compound, space group, system, method, remark, result
gas-phase dissociation MoCp(allyl)(CO)⁻ → MoCp(CO) + allyl⁻, -, -, ωB97M-V//ωB97X-D3(BJ), not checked against measurements; a ground state's spin is unsure, dissociation energy at 0 K 4.17 eV
alpha-quartz SiO₂, -, "substitutional C impurity at the O site next to a substitutional C impurity at the O site, charge +1, spin 1/2, about C1 symmetry, nucleus: Si with 3 O at 1.60 to 1.61 Å and 1 C at 1.87 Å, 1.87 Å from the atom with the most spin", HSE06, this charge is never the stable one, N↑ − N↓ in the atom's Voronoi cell 0.029 electrons; s-orbital spin population in the atom's PAW sphere 0.004 electrons; integrated p spin density inside the atomic PAW sphere 0.009 electrons; d-orbital spin population in the atom's PAW sphere 0.006 electrons
"a-SiN:H ([H] = 20 at.%, cell composition Si₄₄N₆₂H₂₆)", -, "reaction Si-N + CH3OH → Si-OCH3 + H-N of one molecule with one Si-N bond, at one 1.79 Å bond picked for a low transition state, with the attacked Si bonded to 1 H and 3 N, and the leaving N to 1 H and 2 Si at angles of 119° and 126° to the bond", r2SCAN on r2SCAN+rVV10 geometries, "barely checked against measurements; the glass is a bond-switching model; probably about 0.2 eV too low, to judge by coupled cluster on molecules; includes a lasting rearrangement of the glass", relative TS energy ΔE_TS (w.r.t. the gas-phase reactant and guest-free glass) 0.52 eV
bare Ru(0001), -, "S atom (bonded to 2 C, and to Ru of the surface) of intact adsorbed thiophene, coverage 0.99 per nm²", PBEsol ΔSCF on r2SCAN+rVV10 geometries, "not checked against measurements; at best metastable, as a reacted form is lower", "core-level S 2p3/2 binding-energy shift (relative to S bonded to 2 C in gaseous thiophene, after adding the adsorbate-free surface's work function) -1.28 eV"
8-formula-unit perovskite SrHfO₃ cell containing 2 La in place of Sr and 1 vacant Sr site, -, "minimum-energy configuration among those sampled, fully optimized, Pm symmetry, a ≤ b ≤ c in pseudocubic notation, monodomain, clamped-cell response at 0 K", PBEsol, the same calculation in r2SCAN+rVV10 missed its lab check, Tr(ε_static)/3 29.0; zero-frequency relative permittivity along a 29.9; b-axis static dielectric constant 31.5; static k value in the c direction 25.5
gaseous SiCl2BrI, -, name: bromodichloroiodosilane, r2SCAN-D4//ωB97X-D3(BJ), this method's mean absolute error is over its lab check's limit, ionization energy without geometry relaxation 9.72 eV
gas-phase reaction Ta(OMe)5 + H2 → TaH(OMe)4 + MeOH, -, -, CCSD(T)//PBE0-D3(BJ), not checked against measurements; the saddle lies below the separated products, one-step barrier height in enthalpy at 298 K with respect to the free reactants 112.5 kJ/mol
Ga in place of one Sc atom 0.2 Å below the Al/Sc-terminated Al3Sc(111) surface, -, -, RPBE on rescaled rev-vdW-DF2 geometries, the same calculation in rev-vdW-DF2 missed its lab check on pure metals, E_form(Ga_Sc) with respect to GaH₃(g) − 3/2 H₂(g) and solid Sc 0.41 eV; segregation energy relative to the equivalent site 4.9 Å below the surface (negative if this site is favored) -1.00 eV
surface obtained from bare rutile TiO₂(110) by removing 1.7 O per nm² and incorporating 2 Br for every O lost, -, "reaction O(surface) + 2 HBr(g) → 2 Br(surface) + H2O(g), 1.15 nm² surface cell", RPBE//r2SCAN+rVV10, "not checked against measurements; a rebuilt layer, which a real surface needn't reach; sensitive to the slab's thickness", "coverage-averaged reaction energy, 0 → this coverage -0.38 eV; mean energy of reaction for raising the coverage from 0.9 per nm² to this value -0.26 eV"
the aqueous oxidation of the Si-Ge bond of SiH(GeH3)(OH)-GeH3 (a cluster model of SiGe) by H2O2, -, "3 further explicit waters, etchant at 1 mol/L, multistep oxidation", PBE0-D3(BJ)/SMD//B3LYP-D4, this method missed its lab check, "relative Gibbs energy of the pre-reactive complex (25 °C, separated reactants as zero) 20.3 kJ/mol; free energy of intermediate 1 (adduct) at 25 °C with respect to the separated reactants 73.3 kJ/mol; ΔG of the second intermediate vs. separated reactants (adduct, 25 °C) 42.4 kJ/mol; Gibbs energy of the third transition state relative to the separated reactants (Ge-O forms, Si-Ge breaks, O-O breaks and H transfer, 25 °C) 77.8 kJ/mol; Gibbs free energy change from the separated reactants to the product complex at 25 °C -419.2 kJ/mol"
Si, -, "substitutional As impurity next to a substitutional Zn impurity, charge 0, spin 1/2, about Cs symmetry, nucleus: Si with 3 Si at 2.33 to 2.36 Å and 1 Zn at 2.41 Å, with the most spin, mean of 2 alike", HSE06, -, N↑ − N↓ in the atom's Voronoi cell 0.174 electrons; s-orbital spin population in the atom's PAW sphere 0.009 electrons; integrated p spin density inside the atomic PAW sphere 0.073 electrons; d-orbital spin population in the atom's PAW sphere 0.002 electrons
gas-phase reaction Al(CH3CH(CH2)CH3)2(N(CH3)2) → Al(CH3CH(CH2)CH3)2 + N(CH3)2, -, -, a collision-limit estimate on PBE0-D3(BJ) with Lindemann falloff, not checked against measurements, log10 of the upper-bound first-order rate constant (s⁻¹) at 300 °C under 100 Pa of N₂ -14.3
reaction Mo((CH3)3CNH)(NH3)* → Mo((CH3)3CNH)(NH2)* + H* on Mo/N-terminated β-Mo2N(001), -, -, rev-vdW-DF2, this method puts whole depositions too far uphill; the program warned about an electronic state, "energy change of the surface reaction, each species adsorbed on its own -1.16 eV"
"amorphous mixed oxide of indium, gallium and zinc in the atomic proportions 4:2:3", -, "In atom (bonded to 6 O; 3.28 Å from the defect) at interstitial H (charge -1; as a hydroxyl; nearest metals In at 2.4 Å, In at 2.5 Å, Ga at 2.9 Å, Ga at 2.9 Å and In at 3.1 Å)", r2SCAN, "not checked against measurements; a learned potential made the glass; it may ionize in a larger cell; metals trap two of the electrons, and in HSE06 such forms are almost never as stable as charge +1; includes a lasting rearrangement of the glass; without the cell's charged background, about 0.2 eV higher per unit of positive charge; with the core hole its sign may differ", "In 1s binding energy shift in the initial-state approximation, relative to the In mean in the pristine film 0.16 eV; initial-state In 1s core-level binding energy shift relative to the same atom in the defect-free structure 0.32 eV"
the gas-phase dissociation SiF2(OiPr)⁻ → SiF2⁻ + OiPr, -, -, ωB97M-V//ωB97X-D3(BJ), not checked against measurements, dissociation energy at 0 K 4.70 eV
reaction InH(OH₂)(g) + e⁻ → InH⁻(g) + H₂O⁺(g) + e⁻, -, -, CCSD(T)//ωB97X-D3(BJ), not checked against measurements, minimum energy thermochemically required for the reaction at 0 K 12.49 eV
c-BN, -, "substitutional C impurity at the N site, charge 0, spin 1/2, about C3v symmetry, nucleus: B with 1 C at 1.56 Å and 3 N at 1.56 to 1.59 Å, 1.56 Å from the atom with the most spin, mean of 3 alike", HSE06, in a test radical the isotropic part was over 25% off the all-electron value, a_iso(¹¹B) -9.09 MHz; b(¹¹B) (A∥ = a + 2b) 2.73 MHz
TiN, Fm-3m, V on Ti's site at the coherent twin boundary through the cations on (111), r2SCAN, not checked against measurements, "segregation energy at the site closest to the fault plane (negative = bound) 0.111 eV; minimum segregation energy among sites near the fault, negative if attractive 0.027 eV; Δγ per 1% of sites (dilute random solution estimate) 2.5 mJ/m²"
the reaction cyclo[CH(CH2CH3)CH2CH2CH2CH2CH2]* → cyclo[C(CH2CH3)CH2CH2CH2CH2CH2]* + H* on Mo(321), -, -, optB88-vdW//rev-vdW-DF2, not checked against measurements, "energy change of the surface reaction, each species adsorbed on its own -0.37 eV"
wurtzite GaN doped with 8.33% Lu on the cation sites, -, "zero external stress, random alloy modelled by one Ga₄₄Lu₄N₄₈ SQS", LDA, not checked against measurements, longitudinal acoustic velocity along c (open circuit) 7.28 km s⁻¹
gallium nitride (GaN), -, "H at an interstitial site, chemical potentials referenced to the elemental phases", r2SCAN with HSE06 band edges, not checked against measurements, defect formation energy at mid-gap 1.01 eV; favored charge state for the Fermi level at the gap center 1 e
bare amorphous InGaZnO4, -, "N atom (bonded to 2 H and C, and to Zn of the surface; donating an H bond to O) of intact adsorbed aniline, coverage 0.86 per nm²", r2SCAN+rVV10, "one small patch, and a learned potential made the glass", shortest N–H bond 1.02 Å; maximum N–H bond length 1.03 Å; r(N-C) 1.43 Å; N(adsorbate)-Zn(surface) bond distance 2.08 Å; H···O distance as donor D in D–H···O 2.06 Å; vertical offset Δz from the highest non-H atom of the pre-adsorption surface 0.4 Å
an isolated pair of neutral Na and Sc atoms, -, "lowest electronic state found, classical scattering by the repulsive part of the potential, by centre-of-mass energy", scalar-relativistic PBE0, not checked against measurements, momentum-transfer cross section at 100 eV 2.91 Å²; momentum-transfer cross section at 300 eV 1.49 Å²; momentum-transfer cross section at 1000 eV 0.689 Å²; momentum-transfer cross section at 3000 eV 0.292 Å²
Os, "P6₃/mmc, #194", -, RPBE on rescaled r2SCAN geometries, not checked against measurements, bulk ballistic conductance per unit area along [2-1-10] at room temperature 1.17 ×10¹⁵ S/m²
CHCC adsorbate on Cu(111), -, -, RPBE//rev-vdW-DF2, the same calculation in rev-vdW-DF2 missed its lab check, formation energy w.r.t. CH₄(g) + H₂(g) 6.96 eV
ferroelectric LiTaO3, R3c, Y on Ta's site, DD-RSH-CAM, -, "r_min(Y–O), charge state q = +4 2.07 Å; off-center displacement of Y (charge state +4) 0.34 Å; r_min(Y–O), charge state q = +3 2.08 Å; off-center displacement of Y (charge state +3) 0.16 Å; r_min(Y–O), charge state q = +2 2.09 Å; off-center displacement of Y (charge state +2) 0.11 Å"
amorphous In-Zn oxide (In:Zn = 1:5), -, "O atom (bonded to 4 Zn; 2.70 Å from the defect) at interstitial H (charge +1; as a hydroxyl; nearest metals Zn at 2.4 Å, Zn at 2.5 Å, Zn at 2.6 Å, Zn at 2.6 Å and Zn at 2.7 Å)", LAK on r2SCAN geometries, such values missed their lab check; a learned potential made the glass; includes a lasting rearrangement of the glass, ¹⁷O quadrupole coupling constant (C_Q) -1.25 MHz
an isolated pair of neutral He and Kr atoms, -, "lowest electronic state found, the interaction energy over the bare nuclei's repulsion", scalar-relativistic r2SCAN, this method missed its lab check on noble gases' repulsion below 80 eV, ratio of the interatomic potential to the unscreened nuclear Coulomb repulsion at 1.3 Å 0.0128; ratio of the interatomic potential to the unscreened nuclear Coulomb repulsion at 1.4 Å 0.0101; ratio of the interatomic potential to the unscreened nuclear Coulomb repulsion at 1.5 Å 0.00787; ratio of the interatomic potential to the unscreened nuclear Coulomb repulsion at 1.6 Å 0.00605; ratio of the interatomic potential to the unscreened nuclear Coulomb repulsion at 1.8 Å 0.00348; ratio of the interatomic potential to the unscreened nuclear Coulomb repulsion at 2 Å 0.00193
(Nb_MoV_Se) pair in suspended monolayer 2H-MoSe₂, -, -, rev-vdW-DF2, such values missed their lab check, ε(0/1-) − E_v 0.40 eV; E_c − ε(0/1-) 1.09 eV; (0/-1) charge transition level relative to the vacuum level -5.13 eV; ε(1-/2-) − E_v 2.23 eV; E_c − ε(1-/2-) -0.73 eV; (-1/-2) charge transition level relative to the vacuum level -3.31 eV
isolated neutral F–As atom pair, -, "lowest electronic state found, positive when As carries the partial positive charge", scalar-relativistic r2SCAN, -, electric dipole moment μ(r = 0.15 Å) -6.12 D; electric dipole moment μ(r = 0.2 Å) -5.54 D; electric dipole moment μ(r = 0.25 Å) -3.08 D; electric dipole moment μ(r = 0.3 Å) -2.39 D; electric dipole moment μ(r = 0.35 Å) -1.31 D; electric dipole moment μ(r = 0.4 Å) -0.06 D
β-Ga₂O₃, "C2/m, #12", "substitutional Se impurity at the O site, at the 4i position with 3 Ga nearest neighbours, average bond length 1.91 Å, with elemental reservoirs", rev-vdW-DF2 with HSE06 band edges, not checked against measurements, defect formation energy at mid-gap 4.50 eV; favored charge state for the Fermi level at the gap center 0.00 e
hydrogenated amorphous silicon carbonitride (SiCN:H) with 39% H (modelled as Si36N22C28H54), -, "one Xe atom, at one cell's bottleneck, centred 1.57 Å from the nearest atom of the undisturbed glass, closest contact Xe to H 2.81 Å", r2SCAN on r2SCAN+rVV10 geometries, not checked against measurements; the glass is a bond-switching model, "activation energy of permeability (peak of the lowest-barrier path across the glass, gas-phase reference) 0.85 eV; diffusion barrier (highest point on the lowest-barrier path through the glass, relative to the lowest-energy site) 0.88 eV"